Calculated properties

Gd,Ti-codoped t-Hf₀.₅Zr₀.₅O₂ (P42/nmc) with 12.5% Gd and 6.25% Ti on the cation sublattice and 3.12% of O sites vacant for charge compensation (fully relaxed, single Hf₁₃Zr₁₃Gd₄Ti₂O₆₂ SQS) was studied in DFT (r2SCAN) (remark: not checked against measurements; the tetragonal cell is distorted, and is tetragonal only on average; 4f levels left out), where its computed band gap (counting any defect levels) equals 3.8 eV. polar orthorhombic (Pca21) ZrO2 with Sr on 3.12% of the cation sites and compensating vacancies on 1.56% of the O sites (clamped to the polar phase's (001) plane at +1% biaxial strain, in its own lowest orientation, one quasi-random Zr31SrO63 cell) was studied in HSE06 on r²SCAN+rVV10 geometries (remark: not checked against measurements), where its computed band gap (counting any defect levels) equals 5.1 eV. a bilayer of α-In2Se3-type In2S3 (fourfold side down) in AbBcA CbBaC stacking (sites lettered from the bottom, anions in capitals) was studied in rev-vdW-DF2 with spin-orbit coupling (remark: not checked against measurements; rough, as the gap is nearly or fully closed; a layer's own planes slip at some shifts, so it may keep its form only by symmetry), where its computed band gap equals 0.0 eV. layered hexagonal (held flat) GaN (clamped to the wurtzite phase's (0001) plane at +2% biaxial strain) was studied in DFT (r2SCAN) (remark: the same calculation in HSE06 missed its lab check), where its computed band gap equals 2.0 eV. Within DFT (LDA), antipolar orthorhombic (Pbca) Hf₀.₅Zr₀.₅O₂ doped with 6.25 cat.% Sc, charge-compensated by oxygen vacancies on 1.56% of the O sites (on a (001) polar-phase template at +3% epitaxial strain, in its own energetically favored orientation, one Hf₁₅Zr₁₅Sc₂O₆₃ quasirandom configuration) (remark: not checked against measurements) is found to have a computed band gap (counting any defect levels) of 3.5 eV. wz-Al₀.₇₅Sc₀.₂₅N with a cation-site Y concentration of 8.33% ((0001) film, εxx = εyy = -1%, single SQS cell (Al₃₂Sc₁₂Y₄N₄₈)) was studied in r²SCAN+rVV10 (remark: the same calculation in HSE06 missed its lab check), where its computed band gap (counting any defect levels) equals 3.7 eV. Within HSE06 on r²SCAN+rVV10 geometries, polar orthorhombic (Pca21) HfO2 with Ca on 3.12% of the cation sites and compensating vacancies on 1.56% of the O sites ((001) film at -2% biaxial strain, one quasi-random Hf31CaO63 cell, uniform polarization reversal with the polar and spacer layers swapping roles) is found to have a computed band gap (at the transition state) of 5.6 eV. wurtzite AlN with Mg on 25% of the cation sites and Ti on 25% of the cation sites (stress-free, one quasi-random Al24Mg12Ti12N48 cell) was studied in HSE06 on r²SCAN+rVV10 geometries (remark: this method missed its lab check), where its computed band gap (counting any defect levels) equals 2.5 eV. antipolar orthorhombic (Pbca) Hf0.5Zr0.5O2 with La on 6.25% of the cation sites, Al on 6.25% of the cation sites and compensating vacancies on 3.12% of the O sites (stress-free, one quasi-random Hf14Zr14La2Al2O62 cell) was studied in HSE06 on r²SCAN+rVV10 geometries (remark: not checked against measurements), where its computed band gap (counting any defect levels) equals 5.3 eV. Within DFT (r2SCAN), polar orthorhombic (Pca21) HfO2 with Gd on 12.5% of the cation sites, Si on 6.25% of the cation sites and compensating vacancies on 3.12% of the O sites (stress-free, one quasi-random Hf26Gd4Si2O62 cell) (remark: not checked against measurements; the polar phase is strongly distorted; 4f levels left out) is found to have a computed band gap (counting any defect levels) of 4.6 eV. Within rev-vdW-DF2, Rh2O3 (Pbcn) (remark: on a k-mesh that can miss the band edges) is found to have a computed band gap of 0.6 eV. When Rh2O3 (I, R-3c) is measured, the band gap is 1.4 eV. Within r²SCAN+rVV10, Ca-doped rocksalt Al₀.₆₇Sc₀.₃₃N with 18.8% cation substitution and charge-compensating vacancies on 6.25% of the nitrogen sites (fully relaxed, single Al₂₃Sc₁₆Ca₉N₄₅ SQS) (remark: the same calculation in HSE06 missed its lab check) is found to have a computed band gap (counting any defect levels) of 1.1 eV.